DFT results

Task: estimate the r²SCAN result for LuGa2Al2 in No. 139 (-1% biaxial strain in the (001) plane) (remark: doubtful).
Answer: density of electronic states g(E) within roughly 0.2 eV on either side of the Fermi level 0.351 states/eV per atom

Q: What does LDA (VWN) give for Ti5Ni3 in No. 123?
A: The density of electronic states g(E) within roughly 0.2 eV on either side of the Fermi level is 1.118 states/eV per atom.

Q: What does OFR2 give for NiGe in No. 198 (+2% uniaxial strain along [111]) (remark: doubtful: the average over energy may be far from the value at the Fermi level itself, and can even change the other way)?
A: The density of electronic states g(E) within roughly 0.2 eV on either side of the Fermi level is 0.421 states/eV per atom.

Task: estimate the TM result for In4NSb3 in P3m1.
Answer: density of electronic states g(E) within roughly 0.2 eV on either side of the Fermi level 0.212 states/eV per atom

Q: What does MS2 give for Ca2Ir3As4 in No. 99 (+1.5% uniaxial strain along [001], other dimensions held) (remark: doubtful)?
A: The density of electronic states g(E) within roughly 0.2 eV on either side of the Fermi level is 0.397 states/eV per atom.

Q: What does r2SCAN+SOC give for UCo4Sn in F-43m (+1.5% uniaxial strain along [111])?
A: The density of electronic states g(E) within roughly 0.2 eV on either side of the Fermi level is 1.094 states/eV per atom.

Q: What does AM05 give for La4Zn2In in No. 166?
A: The density of electronic states g(E) within roughly 0.2 eV on either side of the Fermi level is 1.141 states/eV per atom.

Q: What does PBEsol give for TiPdAl in No. 194?
A: The density of electronic states g(E) within roughly 0.2 eV on either side of the Fermi level is 0.714 states/eV per atom.